First-principles data

Calculations on As substituting for Se in TaMo3S7Se (space group P3m1) (1 in 4) with PET-OMAD-S (machine-learned potential) (remark: doubtful: it includes the strain energy of another functional's geometry) yield a substitution energy of 1.1 eV.
With PET-OMAD-S (machine-learned potential), we obtain for vanadium on the Sn site in IrSn (space group P-3m1) (1 in 18) a substitution energy of 0.8 eV.
With BLYP, we obtain for a Pb_{Nb} center in TaNbW2 (space group F-43m) (1 in 8) (remark: doubtful: it includes the strain energy of another functional's geometry) a substitution energy of 3.0 eV.
With r2SCAN+rVV10, we obtain for a C_{B} center (site 3 of 4) in FeCo2NiB4 (space group Pm) (1 in 16) a substitution energy of 2.2 eV.
With vdW-DF3-opt2, we obtain for a Zn_{Ta} center in Ta2GaC MAX phase (1 in 16) (remark: doubtful: it includes the strain energy of another functional's geometry) a substitution energy of 2.7 eV.
With vdW-DF2, we obtain for vanadium on the Nb site (site 1 of 2) in Hf2ZrNb2S10 (space group P3m1) (1 in 6) (remark: doubtful: it includes the strain energy of another functional's geometry) a substitution energy of 0.1 eV.
With HSE06, we obtain for Ni substituting for Co in Ti2MnRh2CoAl2 (space group P-4m2) (1 in 4) a substitution energy of -0.2 eV.
With PBEsol, we obtain for a Sr_{Ba} center in Li2BaCaP2 (space group P-3m1) (1 in 4) a substitution energy of 0.0 eV.